| Formula | System | Theory | Remark | Result |
|---|---|---|---|---|
| a-InGaZnO₄ | Ga atom (neighbours O at 1.85, 1.85 and 1.86 Å; H at 1.61 Å; nearest metal Zn at 2.81 Å; 1.61 Å from the defect) at an O vacancy holding one H (charge +1; as H on metal; the missing O was bonded to 2 Ga and 2 Zn; nearest metals Zn at 1.7 Å, Ga at 1.7 Å, Ga at 2.3 Å, Zn at 2.6 Å and Zn at 3.6 Å) | HSE06 ΔSCF on r²SCAN geometries | not checked against measurements; a learned potential made the glass; without the cell's charged background, about 0.2 eV higher per unit of positive charge | gallium 2p core-level binding energy minus its mean value in the film without defects 0.08 eV |
| H2S adsorbed on α-cristobalite SiO2(101) with 4.9 Si-CH3 per nm² | coverage 0.61 per nm², intact | RPA+rSE@PBEsol//r²SCAN+rVV10 | not checked against measurements | E_ad (negative values indicate attraction to the surface) -0.22 eV |